Calculated properties

Formula & Space group & Case & Theory & Remark & Energy relative to the ferromagnetic start [meV per Co atom] \\
\hline
CoAuAg$_2$ & Pmm2 & non-spin-polarized & DFT (PBE) & doubtful: it includes the strain energy of another functional's geometry & 334.3 \\
Co-åkermanite (Ca$_2$CoSi$_2$O$_7$) & - & non-spin-polarized & DFT-LDA & doubtful: it includes the strain energy of another functional's geometry & 1321 \\
fcc Co & - & antiferromagnetic order between adjacent (111) planes & MS2 & doubtful: it includes the strain energy of another functional's geometry & 265.7 \\
ThCr2Si2-type BaCo2As2 & I4/mmm & no spin & DFT (PBEsol) & doubtful: it includes the strain energy of another functional's geometry & 1.33 \\
orthorhombic Co$_2$Si & - & non-spin-polarized & r2SCAN meta-GGA & doubtful: it includes the strain energy of another functional's geometry & 65.88 \\
Co7Si4 & P-6m2 & no spin & DFT-LDA & doubtful: it includes the strain energy of another functional's geometry & -5.43 \\
Co3Pd & Imm2 & no spin & DFT-LDA & doubtful: it includes the strain energy of another functional's geometry & 238.8 \\
CoAg2Al2 & R-3m & no spin & LAK & doubtful: it includes the strain energy of another functional's geometry & 224.8 \\
Co$_2$OS & P-4m2 & non-spin-polarized & r2SCAN meta-GGA & doubtful: it includes the strain energy of another functional's geometry & 105.9 \\
Co$_3$Pt$_3$Al$_2$ & Fmmm & non-spin-polarized & DFT-LDA & doubtful: it includes the strain energy of another functional's geometry & 17.30 \\
CoAl & R-3m & non-spin-polarized & rSCAN & doubtful: it includes the strain energy of another functional's geometry & 93.25 \\
CoBr$_2$ & P-3m1 & non-spin-polarized & rev-vdW-DF2 & - & 203.6 \\
ordered Ta$_{0.5}$Nb$_{0.5}$Co$_2$ & F-43m & antiferromagnetic order between adjacent (001) planes & DFT (PBE) & doubtful: it includes the strain energy of another functional's geometry & 1.03 \\
TaCo4Al & P-3m1 & spins alternating (11-20) planes & DFT (PBE) & - & 15.32 \\
WCo2Al & Fm-3m & no spin & DFT (PBEsol) & - & 56.86 \\
NbWCo$_6$ & P-6m2 & non-spin-polarized & DFT-LDA & doubtful: it includes the strain energy of another functional's geometry & -4.65 \\
LiCoF$_4$ & P2$_1$/c & antiferromagnetic order between adjacent (001) planes & DFT (PBEsol) & doubtful: it includes the strain energy of another functional's geometry & -108.2 \\
Ag$_3$Co$_3$Sn$_2$ & R3m & antiferromagnetic order between adjacent (10-10) planes & DFT (PBEsol) & doubtful: it includes the strain energy of another functional's geometry & -2.90 \\
La$_2$Co$_2$O$_3$Se$_2$ & I4/mmm & antiferromagnetic order between adjacent (101) planes & DFT-LDA & doubtful: it includes the strain energy of another functional's geometry & -135.0 \\
LiCo$_2$ & P6$_3$/mmc & non-spin-polarized & r2SCAN meta-GGA & doubtful: it includes the strain energy of another functional's geometry & 437.1 \\
Ba$_3$SrCo$_4$O$_{12}$ & Pm & non-spin-polarized & DFT (PBEsol) & - & 108.1 \\
TaWCo$_4$ & F-43m & antiferromagnetic order between adjacent (001) planes & DFT (PBE) & - & 2.96 \\
Ba$_2$CoS$_2$Br$_2$ & I4/mmm & non-spin-polarized & revPBE & - & 395.6 \\
Hf2Co12P7 & P-6 & no spin & PW91 & doubtful: it includes the strain energy of another functional's geometry & 13.91 \\
L10 CoPt & P4/mmm & no spin & rSCAN & doubtful: it includes the strain energy of another functional's geometry & 680.0 \\
CoAg & R-3m & non-spin-polarized & r2SCAN meta-GGA & doubtful: it includes the strain energy of another functional's geometry & 774.9 \\
Cs$_3$CoBr$_5$ & I4/mcm & non-spin-polarized & DFT (PBE) & - & 1737 \\
α-CoSO$_4$ & - & non-spin-polarized & DFT (PBEsol) & doubtful: it includes the strain energy of another functional's geometry & 896.3 \\
ordered Co$_2$Si$_{0.75}$Ge$_{0.25}$ & Pm & non-spin-polarized & DFT-LDA & doubtful: it includes the strain energy of another functional's geometry & -2.99 \\
Ba2CoSi2O7 & P-421m & no spin & r2SCAN meta-GGA & doubtful: it includes the strain energy of another functional's geometry & 2306 \\
antiperovskite MgCCo$_3$ & - & non-spin-polarized & DFT (PBEsol) & doubtful: it includes the strain energy of another functional's geometry & 9.48 \\
CdCoF$_4$ & Cmmm & non-spin-polarized & PBEsol+U & doubtful: it includes the strain energy of another functional's geometry & 2422 \\